Calculated properties

1. MoP [No. 194]: HSE12s (remark: doubtful: it includes the strain energy of another functional's geometry) energy relative to the WC type structure 62.28 meV/atom